Calculated properties

rearranged form of bare β-Si3N4(0001), recoil ejection of Si from the surface, kick along the outward normal to the Si atom, which has 4 Si-N bonds to the surface and lies 0.61 Å below the highest atom, 1.50 nm² cell at 0 K, one trajectory after a recoil of 19.68 eV by r2SCAN molecular dynamics -> magnetisation integrated within the Si's atomic spheres at t = 4.74 fs 0.00 Bohr magnetons, magnetisation integrated within the Si's atomic spheres at t = 9.93 fs 0.26 Bohr magnetons, magnetisation integrated within the Si's atomic spheres at t = 14.57 fs 0.00 Bohr magnetons, magnetisation integrated within the Si's atomic spheres at t = 20.62 fs 0.02 Bohr magnetons, magnetisation integrated within the Si's atomic spheres at t = 27.5 fs 0.16 Bohr magnetons, magnetisation integrated within the Si's atomic spheres at t = 34.11 fs 0.30 Bohr magnetons